Calculated properties

compound	symmetry	case	method	remark	result
beta-Si3N4	P63/m	cadmium replacing silicon, charge state -2	r2SCAN meta-GGA	such values missed their lab check	average change in nitrogen 1s binding energy from its perfect-crystal value for 4 atoms 2.1 Å from the defect center (initial-state approximation) -2.46 eV; initial-state shift in N 1s core-electron binding energy (ΔCEBE) from its perfect-crystal value, for a single atom 3.0 Å from the defect center -0.83 eV; initial-state shift in N 1s core-electron binding energy (ΔCEBE) from its perfect-crystal value, for a single atom 3.2 Å from the defect center -0.84 eV; initial-state shift in N 1s core-electron binding energy (ΔCEBE) from its perfect-crystal value, for a single atom 3.4 Å from the defect center -0.82 eV
GaN	-	arsenic replacing nitrogen adjacent to a hydrogen interstitial defect, charge state +1	r2SCAN meta-GGA	such values missed their lab check	initial-state shift in N 1s core-electron binding energy (ΔCEBE) from its perfect-crystal value, for a single atom 2.2 Å from the defect center 0.94 eV; average change in nitrogen 1s binding energy from its perfect-crystal value for 2 atoms 2.9 Å from the defect center (initial-state approximation) 0.38 eV; average change in nitrogen 1s binding energy from its perfect-crystal value for 2 atoms 3.0 Å from the defect center (initial-state approximation) 0.61 eV; initial-state shift in N 1s core-electron binding energy (ΔCEBE) from its perfect-crystal value, for a single atom 3.5 Å from the defect center 0.34 eV; initial-state shift in N 1s core-electron binding energy (ΔCEBE) from its perfect-crystal value, for a single atom 4.2 Å from the defect center 0.57 eV
AlN	-	phosphorus replacing nitrogen, charge state 0	r2SCAN meta-GGA	such values missed their lab check	nitrogen 1s initial-state chemical shift in binding energy, referenced to the perfect lattice and averaged over the 3 atoms in the lower-valued of 2 distinct sets lying 3.2 Å from the centre of the defect -0.12 eV; initial-state N 1s core-level binding energy shift relative to the pristine crystal, averaged over 7 atoms at 3.2 Å from the defect center (higher value of 2 inequivalent site types at that distance) -0.02 eV; initial-state shift in N 1s core-electron binding energy (ΔCEBE) from its perfect-crystal value, for a single atom 4.9 Å from the defect center 0.23 eV